Calculated properties

| Compound | Space group | Case | measured | Method | Remark | Formation energy [eV/atom] |
|---|---|---|---|---|---|---|
| HfSnO4 | P21/c | - | - | GGA-PBEsol | - | -2.65 |
| monoclinic Mg₂GeSiO₆ | Cc, monoclinic | - | - | GGA-PBEsol | - | -2.54 |
| tetragonal MgCdTe₂ | I4̄2d, tetragonal | - | - | GGA-PBEsol | - | -0.60 |
| monoclinic W₂TeO₉ | Cm, monoclinic | - | - | GGA-PBEsol | doubtful: it includes the strain energy of another functional's geometry | -1.76 |
| Li2FeTe2 | P-4m2 | - | - | rSCAN | not the ground state; doubtful: it includes the strain energy of another functional's geometry | -0.64 |
| zinc-blende SiGe | - | - | - | GGA-PBEsol | doubtful: it includes the strain energy of another functional's geometry | 0.02 |
| Mo2SeTe3 | - | sheet | - | GGA-PBEsol | - | -0.36 |
| Ga3Al2P3Bi2 | R3m | - | - | WC | doubtful: it includes the strain energy of another functional's geometry | -0.09 |
| hexagonal BaCu | P6₃/mmc, hexagonal | - | - | MACE-MPA-0 (machine-learned potential) | - | -0.07 |
| monoclinic GaSc₆InN₈ | C2/m, monoclinic | - | - | SevenNet-0 (machine-learned potential) | - | -1.46 |
| SnSi3O8 | C2 | - | - | RPBE | doubtful: it includes the strain energy of another functional's geometry | -2.31 |
| rhombohedral Cd₅SeTe₄ | R3m, rhombohedral | - | - | GGA-PBEsol | - | -0.40 |
| NbCo2 | Fd-3m | - | formation enthalpy = -13.7 kcal/mol (298 K) | RPBE | doubtful: it includes the strain energy of another functional's geometry | -0.10 |
| hexagonal La₁₀Ge₃Si₃ | P6̄2m, hexagonal | - | - | r²SCAN | doubtful: it includes the strain energy of another functional's geometry | -0.74 |
| orthorhombic ZrPb₂O₆ | C222, orthorhombic | - | - | SCAN | doubtful: it includes the strain energy of another functional's geometry | -1.44 |
| monoclinic Mg₃Cd₅O₈ | Pm, monoclinic | - | - | GGA-PBE | - | -1.58 |